Computed values

Q: What does DFT-PBEsol give for In$_2$GaZnAu$_4$Eu$_2$ [C222]?
A: The net magnetization is 1.38 μB per atom.

Task: estimate the DFT (r2SCAN) result for MnIrPtAu [Pmmm].
Answer: net magnetization 0.00 μB per atom

Task: estimate the MGGAC result for RbFeF$_6$ (rubidium iron fluoride) [R$\bar{3}$m] (on the lattice of RbRuF6).
Answer: net magnetization 0.38 μB per atom

Task: estimate the rMS-RPBEl result for the Fe-Zn compound FeZn$_2$ [Cmcm].
Answer: net magnetization 0.81 μB per atom

Task: estimate the rVV10 result for MnSr$_2$O$_2$Cl$_2$ [I4/mmm].
Answer: net magnetization 0.60 μB per atom

Q: What does hybrid DFT (HSE06) give for GdTeCl [P4/nmm]?
A: The net magnetization is 2.33 μB per atom.

Q: What does DFT (r2SCAN) give for TaFePtPd [I-4m2]?
A: The net magnetization is 0.53 μB per atom.

Task: estimate the DFT (r2SCAN) result for the Ti-Ag-Sn compound TiAgSn [F$\bar{4}$3m] (on the lattice of ScAgSn).
Answer: net magnetization 0.32 μB per atom

Task: estimate the rVV10 result for the Fe-Co-Mn-Ni compound Fe$_6$Co$_4$MnNi [C2/m].
Answer: net magnetization 2.08 μB per atom

Q: What does HISS give for the Co-Mg compound CoMg [Pm$\bar{3}$m]?
A: The net magnetization is 0.94 μB per atom.

Q: What does DFT-PBEsol give for the Fe-Ga-Al-Zn compound Fe$_8$Ga$_2$AlZn [P$\bar{1}$]?
A: The net magnetization is 1.45 μB per atom.

Task: estimate the DFT (r2SCAN) result for perovskite gadolinium scandium oxide (+3% uniaxial strain along [100], other dimensions held).
Answer: net magnetization 1.40 μB per atom